DFT results

NaBiS2 (Cm) by r2SCAN => formation enthalpy -0.77 eV per atom
TiPtS3Te (P3m1) by rev-vdW-DF2 => formation enthalpy -0.85 eV per atom
VRh (P4/mmm) by r2SCAN => formation enthalpy -0.40 eV per atom
hexagonal zirconium monotelluride (P6̄m2) by vdW-DF-cx => formation enthalpy -0.93 eV per atom